First-principles data

## GeIn4STe6 (space group P-3m1), under biaxial strain of -3% in the (0001) plane
HSE06 hybrid DFT results
computed Eg: 0.0 eV

## MgYPd (space group P-62m)
PET-OMat-S (machine-learned potential) results
atomic volume: 22 Å³ per atom